First-principles data

When TiSiTaC3 [C222_1] is calculated with PW91, the density of states within about 0.4 eV of the Fermi level is 0.401 states/eV per atom.
We ran GFN1-xTB (tight binding) on PbSi5C3Ge3 [P3m1] (under uniaxial strain of +1.5% in the [1-100] direction) and found that its density of states within about 0.4 eV of the Fermi level is 0.104 states/eV per atom, its energy relative to the unstrained cell is 1.444 meV/atom and its uniaxial stress, positive in tension is 1.745 GPa.
We ran GGA-PBE on Hf3SiNb2N6 [P-3m1] (under uniaxial strain of +1.5% in the [11-20] direction) and found that its density of states within about 0.4 eV of the Fermi level is 0.335 states/eV per atom.
We ran LDA on W2Mo2SeTe7 [Pm] and found that its density of states within about 0.4 eV of the Fermi level is 0.329 states/eV per atom.
When Bi3TiAl2O9 (bismuth titanium aluminum oxide) [P4/mmm] is calculated with GGA-PBE (remark: doubtful), the density of states within about 0.4 eV of the Fermi level is 0.183 states/eV per atom.
We ran rev-vdW-DF2 on TaMoSn2S8 (tantalum molybdenum tin sulfide) [Pmm2] ((010)-plane biaxial strain: -0.5%) and found that its density of states within about 0.4 eV of the Fermi level is 0.442 states/eV per atom, its energy relative to the unstrained cell is 0.388 meV/atom and its mean in-plane stress, positive in tension is -0.456 GPa.
We ran WC on intermetallic WAl5 [P6_322] and found that its density of states within about 0.4 eV of the Fermi level is 0.175 states/eV per atom.
We ran GGA-PBEsol on intermetallic La2Mg17 [R-3m] and found that its density of states within about 0.4 eV of the Fermi level is 0.481 states/eV per atom, its shear modulus (Hill average) is 28.74 GPa, its Young's modulus (Hill average) is 69.25 GPa, its elastic constant C11 is 78.62 GPa, its elastic constant C12 is 23.13 GPa and its elastic constant C13 is 16.55 GPa.